DFT results

RPBE run on NbTaTiC₃ (P3m1), Hf incorporated on the Ti sublattice, 1 in 4 (remark: doubtful: it includes the strain energy of another functional's geometry) finished: ΔE_sub = -0.01 eV